Within PET-OMAD-S (machine-learned potential), LaYS3 [P3m1] (ε = +3.6% along [0001], all other strain components zero) is found to have a strain-induced change in total energy of 7.130 meV atom⁻¹ and a stress along the uniaxial loading direction (positive for tension) of 2.471 GPa.

Within PET-OMat-S (machine-learned potential), GeSiN2O [Cm] (+3% biaxial strain in the (001) plane, other dimensions held) is found to have a strain-induced change in total energy of 20.96 meV atom⁻¹ and an average in-plane stress (tensile positive) of 8.633 GPa.

GeSi2O6 [C222] (-1% isotropic strain within the (001) plane) was studied in DFT (PBE), where its strain-induced change in total energy equals 1.244 meV atom⁻¹ and its average in-plane stress (tensile positive) equals -1.165 GPa.

WSSe [R3m] (+0.75% isotropic strain within the (0001) plane) was studied in SevenNet-l3i5+D3(BJ) (machine-learned potential), where its strain-induced change in total energy equals 1.530 meV atom⁻¹ and its average in-plane stress (tensile positive) equals 1.776 GPa.

Within DFT (PBE), tetragonal BaTiO3 (-1.2% isotropic strain within the (001) plane) is found to have a strain-induced change in total energy of 2.611 meV atom⁻¹ and an average in-plane stress (tensile positive) of -2.535 GPa.

rutile SnO2 [P42/mnm] (+1.6% uniaxial strain along [001]) was studied in LAK, where its strain-induced change in total energy equals 2.587 meV atom⁻¹ and its stress along the uniaxial loading direction (positive for tension) equals 5.072 GPa.

Within DFT-LDA, GaAlSb2 [R3m] (-1% biaxial strain in the (0001) plane) is found to have a strain-induced change in total energy of 2.622 meV atom⁻¹ and an average in-plane stress (tensile positive) of -1.335 GPa.

Within CHGNet 0.3.0 (machine-learned potential), ordered Mg0.25Zn0.75O [Amm2] (under uniaxial strain of +1.5% in the [001] direction) is found to have a strain-induced change in total energy of 0.646 meV atom⁻¹ and a stress along the uniaxial loading direction (positive for tension) of 1.161 GPa.